At the SCAN level, MnCdO$_{2}$ (space group P4/mmm) (on the lattice of MgCdO2) shows a magnetic moment per atom of 1.25 Bohr magnetons per atom.
At the DFT (PBE) level, Mn$_{3}$NiN (space group Pm-3m) (-0.75% uniaxial strain along [001]) shows a magnetic moment per atom of 1.45 Bohr magnetons per atom.
At the PBE+U level, CuVOF$_{4}$ (space group P2$_{1}$/c) shows a magnetic moment per atom of 0.00 Bohr magnetons per atom.
Experiment gives MnAu2Al (Fm-3m) a saturation moment per atom of 0.775 μB. At the DFT (r2SCAN) level, L21 MnAu$_{2}$Al shows a magnetic moment per atom of 1.01 Bohr magnetons per atom.
According to DFT (PBEsol), CuSnO$_{2}$ (space group Imma) has a magnetic moment per atom of 0.08 Bohr magnetons per atom.
At the rVV10 level, Cu$_{3}$GeO$_{4}$ (space group Cm) shows a magnetic moment per atom of 0.14 Bohr magnetons per atom.
At the DFT (PBE) level, CoCuIn (space group P6$_{3}$/mmc) shows a magnetic moment per atom of 0.39 Bohr magnetons per atom.
At the WC level, MnFeCo$_{2}$ (space group P4mm) (+1% uniaxial strain along [100]) (remark: doubtful) shows a magnetic moment per atom of 0.75 Bohr magnetons per atom.
At the DFT (r2SCAN) level, Co$_{4}$TiAl$_{3}$ (space group Im-3m) shows a magnetic moment per atom of 0.12 Bohr magnetons per atom.
At the DFT (r2SCAN) level, TiVO$_{4}$ (space group I-4m2) (started as Imm2) shows a magnetic moment per atom of 0.17 Bohr magnetons per atom.
Experimentally, Fe3Al (Fm-3m) has a saturation moment per atom of 1.3 μB. At the WC level, L12 Fe3Al (space group Pm-3m) shows a magnetic moment per atom of 1.71 Bohr magnetons per atom.
At the SCAN level, Ni$_{3}$ZnN (space group Pm-3m) (on the lattice of Mn3ZnN) shows a magnetic moment per atom of 0.00 Bohr magnetons per atom.
At the DFT (r2SCAN) level, Cu$_{2}$CoPtAl$_{4}$ (space group Cmmm) shows a magnetic moment per atom of 0.13 Bohr magnetons per atom.
As measured, FeSi (phase not stated) has a saturation moment per atom of 0.1 μB (5 K, disordered alloy, per Fe atom, magnetisation measurements). According to DFT (r2SCAN), FeSi (space group P63/mmc) (started as wurtzite) has a magnetic moment per atom of 1.01 Bohr magnetons per atom.
At the DFT (PBE) level, BiRuFe2O6 (space group R3) shows a magnetic moment per atom of 0.10 Bohr magnetons per atom.
According to DFT (PBE), LaGdH$_{6}$ (space group R-3m) has a magnetic moment per atom of 0.87 Bohr magnetons per atom.
At the DFT (PBEsol) level, Sr$_{2}$RuNbO$_{6}$ (space group P4/mmm) (-2% uniaxial strain along [001]) shows a magnetic moment per atom of 0.05 Bohr magnetons per atom.
At the MS2 level, a sheet of TiZrBi2Br2 shows a magnetic moment per atom of 0.09 Bohr magnetons per atom.
At the DFT (PBE) level, ZrFeP (space group Pnma) shows a magnetic moment per atom of 0.00 Bohr magnetons per atom.
According to DFT (r2SCAN), WMn (space group P4/mmm) has a magnetic moment per atom of 0.00 Bohr magnetons per atom.
At the DFT (r2SCAN) level, Co$_{2}$OS (space group P-4m2) (spins ferromagnetic) shows a magnetic moment per atom of 0.50 Bohr magnetons per atom.
Experimentally, YNi3 (R-3m) has a saturation moment per atom of 0.03 μB (magnetic measurement). According to DFT (r2SCAN), YNi$_{3}$ (space group Pm-3m) has a magnetic moment per atom of 0.10 Bohr magnetons per atom.
Measurements on MnSi (P213) find a saturation moment per atom of 0.2 μB (below Curie temperature). At the MS2 level, B20 MnSi (space group P213) shows a magnetic moment per atom of 0.50 Bohr magnetons per atom.
At the DFT (PBEsol) level, Nd$_{2}$O$_{2}$Se (space group P-3m1) (+2% biaxial strain in the (0001) plane) shows a magnetic moment per atom of 1.20 Bohr magnetons per atom.